Ga₂PAs (Pmn2₁, no. 31), +2% biaxial strain in the (001) plane by r2SCAN meta-GGA => static dielectric constant 12.8
LiF, +1.6% uniaxial strain along [001] by DFT (PBEsol) => static dielectric constant 9.7 [measured: unstrained LiF (NaCl structure, Fm-3m): static permittivity 9.3 (single crystal, 298 K)]
MgZnPI (P3m1, no. 156) by DFT (PBEsol) (remark: doubtful) => static dielectric constant 13.2
RbKCl₂ (P4/mmm, no. 123), +1.5% uniaxial strain along [100] by r2SCAN meta-GGA => static dielectric constant 5.2